Simulation summary

## V2Pd5 [C2/c], (001) face, 10.4 Å thick film
PBEsol results
mean nearest-neighbour (NN) spacing: 2.525 angstrom
distance between the top and bottom atomic planes of the slab: 9.591 angstrom
shortest interatomic contact: 2.405 angstrom

## Mo3S2Se3Te [Cm], sheet, 2 layers
r2SCAN+D3(BJ) results
remark: doubtful
valence band maximum below the vacuum level: 4.34 eV

## CoPt4Ni3Si4 [Pm], neutral Si monovacancy (V_Si) (next to 2 Co, 4 Ni and 3 Pt), 24-site supercell, all Δμ = 0 relative to the elemental phases
r2SCAN+SOC results
remark: doubtful: it includes the strain energy of another functional's geometry
energy of formation: 2.79 eV

## MgSc3In2 [P-3m1], (10-10) face, 12.9 Å thick film
HISS results
remark: doubtful: it includes the strain energy of another functional's geometry
γ_surf: 1.28 J/m²

## 1T-silicon ditelluride, Se substituting for Si (Se_Si), with 25% selenium
LDA results
DOS near EF (about ±0.4 eV): 0.432 states/eV per atom

## Mg3Sc3Pd2Au [P-62m], (10-10) face, 12.4 Å thick film
PET-OMat-S (machine-learned potential) results
γ_surf: 1.05 J/m²

## TiNiSi2 [P4/nmm], (100) face, 10.7 Å thick film
PBEsol results
DOS near EF (about ±0.2 eV): 0.762 states/eV per atom

## C14 Laves phase TaCo2
r2SCAN results
formation energy: -0.12 eV/atom

## Rb2WClBr5 [I4mm]
PET-MAD-S 1.6 (machine-learned potential) results
c44: 10.61 GPa
VRH Poisson's ratio: 0.284
polycrystalline longitudinal sound velocity: 2.235 km s⁻¹
transverse sound velocity vt of the polycrystalline aggregate: 1.228 km s⁻¹
θD^el: 129.5 K

## Hf2PdCu2 [P4/mbm]
r2SCAN+D3(BJ)-ATM results
DOS near EF (about ±0.2 eV): 0.694 states/eV per atom

## Cr4N [Fdd2]
r2SCAN results
formation energy: 0.07 eV/atom

## CuBSSe [I212121], P substituting for S (P_S), 1 out of 8
r2SCAN results
a-axis length: 5.019 angstrom
b-axis length: 5.259 angstrom
unit cell dimension c: 9.362 angstrom
mean dopant-site bond length (CN = 2): 1.956 angstrom
lattice volume change on a per-atom basis: 0.210 %